Task: estimate the r²SCAN result for V6Na2C11 (Fmmm).
Answer: modulus of elasticity in shear 60 GPa and Young's modulus 154 GPa

Task: estimate the r²SCAN result for Cu at infinite dilution in Co4Fe5Ge (Cmmm).
Answer: Cu solution energy E_sol 0.71 eV, dissolution energy of copper at saturation 0.71 eV, V(cell with one Cu solute) − V(pristine cell) 1.6 Å³ and solution enthalpy difference (at saturation minus from the element) 0.00 eV